First-principles data

LAK on r2SCAN geometries run on low-density a-InGaZnO4 (ρ = 5.53 g/cm³), O atom (bonded to 1 In, 1 Ga and 2 Zn; 2.64 Å from the defect) at an O vacancy holding one H (charge +1; as H on metal; the missing O was bonded to 1 Ga and 3 Zn; nearest metals Ga at 1.9 Å, Zn at 2.1 Å, Zn at 2.7 Å, Zn at 3.3 Å and Zn at 3.4 Å) (remark: such values missed their lab check; a learned potential made the glass) finished: quadrupole coupling C_Q of ¹⁷O = 1.63 MHz